DFT results

* 4H-CSi, phosphorus-on-carbon substitution (site 2 of 2), 1 out of 16: SevenNet-l3i5+D3(BJ) (machine-learned potential) substitution energy 1.41 eV